According to r2SCAN meta-GGA, SrMg3GeN4 in I41/a has a bulk modulus divided by modulus of rigidity of 1.66, a longitudinal wave velocity of 7.31 km s⁻¹, a sound velocity v_T (shear mode) of 4.22 km s⁻¹, a v_m of 4.69 km s⁻¹, a Debye characteristic temperature of 593 K and a κ_ph,min of 1.6 W m⁻¹ K⁻¹.
At the r2SCAN meta-GGA level, IrP3O9 in Cc shows a bulk modulus divided by modulus of rigidity of 1.59, a longitudinal wave velocity of 5.16 km s⁻¹, a sound velocity v_T (shear mode) of 3.02 km s⁻¹, a v_m of 3.34 km s⁻¹, a Debye characteristic temperature of 434 K and a κ_ph,min of 1.2 W m⁻¹ K⁻¹.
According to r2SCAN+U, orthorhombic magnesium zinc vanadium oxide MgZnV4O10 in No. 38 has a bulk modulus divided by modulus of rigidity of 2.91, a longitudinal wave velocity of 6.67 km s⁻¹, a sound velocity v_T (shear mode) of 3.24 km s⁻¹, a v_m of 3.64 km s⁻¹, a Debye characteristic temperature of 465 K and a κ_ph,min of 1.3 W m⁻¹ K⁻¹.
According to r2SCAN meta-GGA, orthorhombic hafnium titanium germanide HfTiGe4 in No. 38 (remark: metallic, and in good metals electrons carry most of the heat) has a bulk modulus divided by modulus of rigidity of 1.53, a longitudinal wave velocity of 5.11 km s⁻¹, a sound velocity v_T (shear mode) of 3.02 km s⁻¹, a v_m of 3.35 km s⁻¹, a Debye characteristic temperature of 388 K and a κ_ph,min of 0.94 W m⁻¹ K⁻¹.
According to r2SCAN meta-GGA, tetragonal lanthanum tin germanide La2SnGe2 in No. 127 (remark: metallic, and in good metals electrons carry most of the heat) has a bulk modulus divided by modulus of rigidity of 3.10, a longitudinal wave velocity of 3.71 km s⁻¹, a sound velocity v_T (shear mode) of 1.76 km s⁻¹, a v_m of 1.98 km s⁻¹, a Debye characteristic temperature of 198 K and a κ_ph,min of 0.45 W m⁻¹ K⁻¹.
According to r2SCAN meta-GGA, CaSc2Rh3 in P4/mmm (remark: metallic, and in good metals electrons carry most of the heat) has a bulk modulus divided by modulus of rigidity of 2.29, a longitudinal wave velocity of 5.10 km s⁻¹, a sound velocity v_T (shear mode) of 2.68 km s⁻¹, a v_m of 3.00 km s⁻¹, a Debye characteristic temperature of 344 K and a κ_ph,min of 0.86 W m⁻¹ K⁻¹.
At the r2SCAN meta-GGA level, monoclinic Sr3ZrSi2O9 in No. 14 shows a bulk modulus divided by modulus of rigidity of 1.89, a longitudinal wave velocity of 6.45 km s⁻¹, a sound velocity v_T (shear mode) of 3.59 km s⁻¹, a v_m of 4.00 km s⁻¹, a Debye characteristic temperature of 490 K and a κ_ph,min of 1.3 W m⁻¹ K⁻¹.
According to r2SCAN+rVV10, triclinic C6H16Cl6N4O4Re in No. 2 has a bulk modulus divided by modulus of rigidity of 2.34, a longitudinal wave velocity of 3.48 km s⁻¹, a sound velocity v_T (shear mode) of 1.82 km s⁻¹, a v_m of 2.04 km s⁻¹, a Debye characteristic temperature of 269 K and a κ_ph,min of 0.78 W m⁻¹ K⁻¹.
According to r2SCAN+U+rVV10, hexagonal rubidium vanadium bromide Rb3V2Br9 in No. 194 has a bulk modulus divided by modulus of rigidity of 2.67, a longitudinal wave velocity of 2.51 km s⁻¹, a sound velocity v_T (shear mode) of 1.25 km s⁻¹, a v_m of 1.40 km s⁻¹, a Debye characteristic temperature of 133 K and a κ_ph,min of 0.28 W m⁻¹ K⁻¹.
According to r2SCAN meta-GGA, YScO2 in R-3m (remark: metallic, and in good metals electrons carry most of the heat) has a bulk modulus divided by modulus of rigidity of 2.15, a longitudinal wave velocity of 6.96 km s⁻¹, a sound velocity v_T (shear mode) of 3.73 km s⁻¹, a v_m of 4.16 km s⁻¹, a Debye characteristic temperature of 485 K and a κ_ph,min of 1.2 W m⁻¹ K⁻¹.
At the r2SCAN meta-GGA level, orthorhombic intermetallic Nb2PdSn in No. 71 (remark: metallic, and in good metals electrons carry most of the heat) shows a bulk modulus divided by modulus of rigidity of 3.48, a longitudinal wave velocity of 4.99 km s⁻¹, a sound velocity v_T (shear mode) of 2.27 km s⁻¹, a v_m of 2.56 km s⁻¹, a Debye characteristic temperature of 293 K and a κ_ph,min of 0.78 W m⁻¹ K⁻¹.
At the r2SCAN+rVV10 level, orthorhombic barium gallium antimonide BaGa2Sb2 in No. 62 shows a bulk modulus divided by modulus of rigidity of 1.49, a longitudinal wave velocity of 3.71 km s⁻¹, a sound velocity v_T (shear mode) of 2.21 km s⁻¹, a v_m of 2.44 km s⁻¹, a Debye characteristic temperature of 237 K and a κ_ph,min of 0.48 W m⁻¹ K⁻¹.
At the r2SCAN meta-GGA level, Ir2CuB in Cmcm (remark: metallic, and in good metals electrons carry most of the heat) shows a bulk modulus divided by modulus of rigidity of 2.65, a longitudinal wave velocity of 4.96 km s⁻¹, a sound velocity v_T (shear mode) of 2.49 km s⁻¹, a v_m of 2.79 km s⁻¹, a Debye characteristic temperature of 365 K and a κ_ph,min of 1.1 W m⁻¹ K⁻¹.
At the r2SCAN meta-GGA level, rhombohedral Y8GaP3Se4 in No. 166 (remark: metallic, and in good metals electrons carry most of the heat) shows a bulk modulus divided by modulus of rigidity of 1.50, a longitudinal wave velocity of 5.38 km s⁻¹, a sound velocity v_T (shear mode) of 3.20 km s⁻¹, a v_m of 3.54 km s⁻¹, a Debye characteristic temperature of 366 K and a κ_ph,min of 0.79 W m⁻¹ K⁻¹.
According to r2SCAN meta-GGA, hexagonal intermetallic Ca3Au2In3 in No. 189 (remark: metallic, and in good metals electrons carry most of the heat) has a bulk modulus divided by modulus of rigidity of 2.22, a longitudinal wave velocity of 3.37 km s⁻¹, a sound velocity v_T (shear mode) of 1.79 km s⁻¹, a v_m of 2.00 km s⁻¹, a Debye characteristic temperature of 203 K and a κ_ph,min of 0.45 W m⁻¹ K⁻¹.
At the r2SCAN meta-GGA level, cubic nickel ruthenium phosphide NiRuP in No. 216 (remark: metallic, and in good metals electrons carry most of the heat) shows a bulk modulus divided by modulus of rigidity of 2.38, a longitudinal wave velocity of 6.72 km s⁻¹, a sound velocity v_T (shear mode) of 3.49 km s⁻¹, a v_m of 3.90 km s⁻¹, a Debye characteristic temperature of 498 K and a κ_ph,min of 1.4 W m⁻¹ K⁻¹.
At the r2SCAN meta-GGA level, monoclinic Bi2O2(SO4) in No. 15 shows a bulk modulus divided by modulus of rigidity of 2.28, a longitudinal wave velocity of 4.37 km s⁻¹, a sound velocity v_T (shear mode) of 2.30 km s⁻¹, a v_m of 2.57 km s⁻¹, a Debye characteristic temperature of 324 K and a κ_ph,min of 0.90 W m⁻¹ K⁻¹.
At the r2SCAN meta-GGA level, tetragonal intermetallic Zr3Mn2Ga in No. 123 (remark: metallic, and in good metals electrons carry most of the heat) shows a bulk modulus divided by modulus of rigidity of 1.79, a longitudinal wave velocity of 4.97 km s⁻¹, a sound velocity v_T (shear mode) of 2.81 km s⁻¹, a v_m of 3.13 km s⁻¹, a Debye characteristic temperature of 350 K and a κ_ph,min of 0.83 W m⁻¹ K⁻¹.
At the r2SCAN meta-GGA level, tetragonal SmRuAsO in No. 129 (remark: metallic, and in good metals electrons carry most of the heat) shows a bulk modulus divided by modulus of rigidity of 2.14, a longitudinal wave velocity of 4.68 km s⁻¹, a sound velocity v_T (shear mode) of 2.51 km s⁻¹, a v_m of 2.80 km s⁻¹, a Debye characteristic temperature of 324 K and a κ_ph,min of 0.82 W m⁻¹ K⁻¹.
According to r2SCAN+U, MnGe2F6 in P21/c has a bulk modulus divided by modulus of rigidity of 1.43, a longitudinal wave velocity of 2.80 km s⁻¹, a sound velocity v_T (shear mode) of 1.69 km s⁻¹, a v_m of 1.86 km s⁻¹, a Debye characteristic temperature of 218 K and a κ_ph,min of 0.53 W m⁻¹ K⁻¹.
According to r2SCAN meta-GGA, Rb2Mg(H2P2O7)2·2H2O in P-1 has a bulk modulus divided by modulus of rigidity of 1.82, a longitudinal wave velocity of 3.95 km s⁻¹, a sound velocity v_T (shear mode) of 2.22 km s⁻¹, a v_m of 2.47 km s⁻¹, a Debye characteristic temperature of 322 K and a κ_ph,min of 0.89 W m⁻¹ K⁻¹.
At the r2SCAN meta-GGA level, rhombohedral intermetallic La2Ni16In in No. 160 (remark: metallic, and in good metals electrons carry most of the heat) shows a bulk modulus divided by modulus of rigidity of 2.31, a longitudinal wave velocity of 5.20 km s⁻¹, a sound velocity v_T (shear mode) of 2.72 km s⁻¹, a v_m of 3.05 km s⁻¹, a Debye characteristic temperature of 384 K and a κ_ph,min of 1.1 W m⁻¹ K⁻¹.
According to r2SCAN meta-GGA, orthorhombic intermetallic CaPtAl2 in No. 63 (remark: metallic, and in good metals electrons carry most of the heat) has a bulk modulus divided by modulus of rigidity of 1.50, a longitudinal wave velocity of 4.64 km s⁻¹, a sound velocity v_T (shear mode) of 2.76 km s⁻¹, a v_m of 3.06 km s⁻¹, a Debye characteristic temperature of 335 K and a κ_ph,min of 0.77 W m⁻¹ K⁻¹.
According to r2SCAN meta-GGA, tetragonal intermetallic PdAg4Au4 in No. 139 (remark: metallic, and in good metals electrons carry most of the heat) has a bulk modulus divided by modulus of rigidity of 4.40, a longitudinal wave velocity of 3.46 km s⁻¹, a sound velocity v_T (shear mode) of 1.45 km s⁻¹, a v_m of 1.64 km s⁻¹, a Debye characteristic temperature of 189 K and a κ_ph,min of 0.53 W m⁻¹ K⁻¹.
According to r2SCAN meta-GGA, tetragonal Ag6CrSiO8 in No. 141 has a bulk modulus divided by modulus of rigidity of 3.41, a longitudinal wave velocity of 4.20 km s⁻¹, a sound velocity v_T (shear mode) of 1.93 km s⁻¹, a v_m of 2.17 km s⁻¹, a Debye characteristic temperature of 270 K and a κ_ph,min of 0.78 W m⁻¹ K⁻¹.
At the r2SCAN meta-GGA level, tetragonal intermetallic MgHfPd4Zn2 in No. 123 (remark: metallic, and in good metals electrons carry most of the heat) shows a bulk modulus divided by modulus of rigidity of 5.22, a longitudinal wave velocity of 4.21 km s⁻¹, a sound velocity v_T (shear mode) of 1.65 km s⁻¹, a v_m of 1.87 km s⁻¹, a Debye characteristic temperature of 223 K and a κ_ph,min of 0.68 W m⁻¹ K⁻¹.
According to r2SCAN meta-GGA, monoclinic lanthanum tin oxide La5Sn2O12 in No. 12 (remark: metallic, and in good metals electrons carry most of the heat) has a bulk modulus divided by modulus of rigidity of 2.63, a longitudinal wave velocity of 5.68 km s⁻¹, a sound velocity v_T (shear mode) of 2.85 km s⁻¹, a v_m of 3.20 km s⁻¹, a Debye characteristic temperature of 379 K and a κ_ph,min of 1.0 W m⁻¹ K⁻¹.
At the r2SCAN meta-GGA level, SrLaRh2N2 in P-4m2 (remark: metallic, and in good metals electrons carry most of the heat) shows a bulk modulus divided by modulus of rigidity of 2.45, a longitudinal wave velocity of 5.13 km s⁻¹, a sound velocity v_T (shear mode) of 2.64 km s⁻¹, a v_m of 2.95 km s⁻¹, a Debye characteristic temperature of 334 K and a κ_ph,min of 0.83 W m⁻¹ K⁻¹.
According to r2SCAN meta-GGA, trigonal TiVCP in No. 164 (remark: metallic, and in good metals electrons carry most of the heat) has a bulk modulus divided by modulus of rigidity of 1.42, a longitudinal wave velocity of 9.13 km s⁻¹, a sound velocity v_T (shear mode) of 5.50 km s⁻¹, a v_m of 6.08 km s⁻¹, a Debye characteristic temperature of 796 K and a κ_ph,min of 2.2 W m⁻¹ K⁻¹.
According to r2SCAN meta-GGA, VMnAs2 in P-3m1 (remark: metallic, and in good metals electrons carry most of the heat) has a bulk modulus divided by modulus of rigidity of 1.57, a longitudinal wave velocity of 5.11 km s⁻¹, a sound velocity v_T (shear mode) of 3.00 km s⁻¹, a v_m of 3.32 km s⁻¹, a Debye characteristic temperature of 387 K and a κ_ph,min of 0.95 W m⁻¹ K⁻¹.
According to r2SCAN meta-GGA, BiSc2MoO8 in Cmmm (remark: metallic, and in good metals electrons carry most of the heat) has a bulk modulus divided by modulus of rigidity of 2.11, a longitudinal wave velocity of 6.93 km s⁻¹, a sound velocity v_T (shear mode) of 3.73 km s⁻¹, a v_m of 4.17 km s⁻¹, a Debye characteristic temperature of 536 K and a κ_ph,min of 1.5 W m⁻¹ K⁻¹.
According to r2SCAN meta-GGA, V2CoIr in P4/mmm (remark: metallic, and in good metals electrons carry most of the heat) has a bulk modulus divided by modulus of rigidity of 2.74, a longitudinal wave velocity of 5.59 km s⁻¹, a sound velocity v_T (shear mode) of 2.77 km s⁻¹, a v_m of 3.11 km s⁻¹, a Debye characteristic temperature of 397 K and a κ_ph,min of 1.1 W m⁻¹ K⁻¹.